DFT results

Crystal & System & Theory & Remark & NQCC C_Q for Ga-71 [MHz] \\
\hline
amorphous-phase InGaZnO$_{4}$ & Ga atom (bonded to 4 O; 2.65 Å from the defect) at an O vacancy (charge 0; the missing O was bonded to 1 In, 1 Ga and 2 Zn; nearest metals In at 1.7 Å, Zn at 1.9 Å, Zn at 2.1 Å, Ga at 2.6 Å and In at 3.3 Å) & HSE06 on r2SCAN geometries & such values missed their lab check; a learned potential made the glass; the sign means little, as η is near 1 & 23.5 \\